Computed values

With PBEsol, we obtain for the neutral actinium vacancy in K2AcLaS4 (No. 10) (32-site supercell, all Δμ = 0 relative to the elemental phases) a defect formation energy of 10.20 eV.
With LDA, we obtain for a neutral tin-on-indium antisite defect (site 2 of 4) in In9Sn2Bi (No. 123) (24-site supercell, all Δμ = 0 relative to the elemental phases) (remark: doubtful: it includes the strain energy of another functional's geometry) a defect formation energy of 0.07 eV.
With HSE06, we obtain for the neutral arsenic vacancy (site 3 of 4) in In7GaP2As6 (No. 25) (32-site supercell, all Δμ = 0 relative to the elemental phases) (remark: doubtful: it includes the strain energy of another functional's geometry) a defect formation energy of 2.98 eV.
With r2SCAN+SOC, we obtain for the neutral boron vacancy in W3B2 (No. 127) (tungsten-rich, 30 atoms/cell) a defect formation energy of 0.31 eV.
Calculations on the neutral zinc vacancy in Sc5Pd4Zn (No. 123) (40-site supercell, all Δμ = 0 relative to the elemental phases) with r2SCAN+SOC (remark: doubtful: it includes the strain energy of another functional's geometry) yield a defect formation energy of 1.47 eV.
With PET-OMat-S (machine-learned potential), we obtain for a neutral Te vacancy (site 7 of 7) in MgZn7SeTe7 (Cm) (32-atom cell, from the pure elements) a defect formation energy of 2.92 eV.
Calculations on a neutral scandium-on-platinum antisite defect in Sc3PtC (No. 74) (30-site supercell, all Δμ = 0 relative to the elemental phases) with PBEsol yield a defect formation energy of 3.33 eV.
With r²SCAN, we obtain for the neutral silicon vacancy (site 8 of 15) in SnSi15 (No. 156) (tin-rich, 64 atoms/cell) (remark: doubtful: the cells may differ in a second way, such as a distortion that only some of them made, so their differences needn't come from the stated change) a defect formation energy of 3.50 eV.
With r²SCAN, we obtain for a neutral antimony-on-arsenic antisite defect (site 3 of 4) in Ga4BAs4Sb (No. 160) (40-site supercell, all Δμ = 0 relative to the elemental phases) a defect formation energy of 0.82 eV.
With LDA, we obtain for a neutral Hf vacancy in HfZr2SnSe8 (P-3m1) (48-atom cell, from the pure elements) (remark: doubtful: it includes the strain energy of another functional's geometry) a defect formation energy of 6.41 eV.
Calculations on a neutral Hf-on-Sc antisite in ScHfZr6 (Amm2) (32-atom cell, from the pure elements) with HSE06 (remark: doubtful: it includes the strain energy of another functional's geometry) yield a defect formation energy of 0.14 eV.
With MS0, we obtain for neutral nitrogen at an interstitial site in Ti2MoPd (No. 225) (32-site supercell, all Δμ = 0 relative to the elemental phases) (remark: doubtful: it includes the strain energy of another functional's geometry) a defect formation energy of -0.13 eV.
Calculations on a neutral tin-on-aluminum antisite defect in Hf5AlSn2 (No. 15) (32-site supercell, all Δμ = 0 relative to the elemental phases) with r2SCAN+SOC (remark: doubtful: it includes the strain energy of another functional's geometry) yield a defect formation energy of -0.02 eV.
With HSE06, we obtain for a neutral S vacancy (site 2 of 2) in Cd4S3Se (P-4m2) (32-atom cell, from the pure elements) (remark: doubtful: it includes the strain energy of another functional's geometry) a defect formation energy of 3.00 eV.
With HSE06, we obtain for the neutral oxygen vacancy (next to 2 Cu and 1 Ru) in RuCuO4 (No. 30) (24-site supercell, all Δμ = 0 relative to the elemental phases) (remark: doubtful: it includes the strain energy of another functional's geometry) a defect formation energy of 0.30 eV.
Calculations on the neutral indium vacancy (site 3 of 3) in In5P3Sb2 (No. 5) (40-site supercell, all Δμ = 0 relative to the elemental phases) with mBEEF (remark: doubtful: it includes the strain energy of another functional's geometry) yield a defect formation energy of 3.85 eV.
Calculations on the neutral rhodium vacancy in Mg3RhAg (No. 63) (30-site supercell, all Δμ = 0 relative to the elemental phases) with SCAN+rVV10 (remark: doubtful: it includes the strain energy of another functional's geometry) yield a defect formation energy of 1.32 eV.
Calculations on a neutral F vacancy in BaPbF6 (R-3m) (24-atom cell, from the pure elements) with SevenNet-l3i5 (machine-learned potential) yield a defect formation energy of 2.38 eV.
With SCAN+rVV10, we obtain for the neutral tellurium vacancy in LiCu3TiTe4 (No. 215) (36-site supercell, all Δμ = 0 relative to the elemental phases) (remark: doubtful: it includes the strain energy of another functional's geometry) a defect formation energy of 3.82 eV.
Calculations on a neutral oxygen interstitial in VTiTaO6 (No. 102) (36-site supercell, all Δμ = 0 relative to the elemental phases) with HSE06 (remark: doubtful: it includes the strain energy of another functional's geometry) yield a defect formation energy of 3.37 eV.
Calculations on a neutral silicon-on-carbon antisite defect (site 2 of 8) in TaSi7C8 (No. 8) (32-site supercell, all Δμ = 0 relative to the elemental phases) with WC (remark: doubtful: it includes the strain energy of another functional's geometry) yield a defect formation energy of 3.90 eV.
Calculations on the neutral manganese vacancy in Rb3Mn2Br7 (No. 139) (24-site supercell, all Δμ = 0 relative to the elemental phases) with HSE06 (remark: not the ground state; doubtful: it includes the strain energy of another functional's geometry) yield a defect formation energy of 4.53 eV.
Calculations on neutral boron at an interstitial site in ScRh3C (No. 221) (35-site supercell, all Δμ = 0 relative to the elemental phases) with r2SCAN+D3(BJ)-ATM yield a defect formation energy of 1.70 eV.
With r2SCAN+D3(BJ), we obtain for a neutral palladium-on-gold antisite defect (site 2 of 5) in VPd3Au12 (No. 123) (32-site supercell, all Δμ = 0 relative to the elemental phases) (remark: doubtful: it includes the strain energy of another functional's geometry) a defect formation energy of -0.13 eV.
With HSE06, we obtain for a neutral Si vacancy (10-fold site) in Y5Si3 (I4/mcm) (32-atom cell, Y-rich) (remark: doubtful: it includes the strain energy of another functional's geometry) a defect formation energy of 1.44 eV.
With r²SCAN, we obtain for a neutral gallium-on-antimony antisite defect (next to 4 In) in In3GaPSb3 (No. 1) (32-site supercell, all Δμ = 0 relative to the elemental phases) a defect formation energy of 1.53 eV.
Calculations on the neutral aluminum vacancy (12-fold site) in CaPd4Al6 (No. 187) (33-site supercell, all Δμ = 0 relative to the elemental phases) with HSE06 (remark: doubtful: it includes the strain energy of another functional's geometry) yield a defect formation energy of 1.94 eV.
Calculations on a neutral calcium-on-yttrium antisite defect in CaYPt2 (No. 123) (32-site supercell, all Δμ = 0 relative to the elemental phases) with r2SCAN+SOC (remark: doubtful: it includes the strain energy of another functional's geometry) yield a defect formation energy of 0.87 eV.
With MS-PBEl, we obtain for a neutral Co vacancy in NbCoP (P31m) (27-atom cell, from the pure elements) (remark: doubtful: it includes the strain energy of another functional's geometry) a defect formation energy of 1.36 eV.
With optB88-vdW, we obtain for the neutral platinum vacancy (site 2 of 4) in Pt4SSe2Te5 (No. 156) (36-site supercell, all Δμ = 0 relative to the elemental phases) (remark: doubtful: it includes the strain energy of another functional's geometry) a defect formation energy of 1.34 eV.
Calculations on the neutral selenium vacancy (site 1 of 3) in CaSn4Se5 (No. 71) (30-site supercell, all Δμ = 0 relative to the elemental phases) with r²SCAN yield a defect formation energy of 3.03 eV.
Calculations on the neutral indium vacancy (next to 1 Hg, 2 Se and 3 Te) in In4HgSeTe2 (No. 10) (32-site supercell, all Δμ = 0 relative to the elemental phases) with PET-OMat-S (machine-learned potential) yield a defect formation energy of 0.59 eV.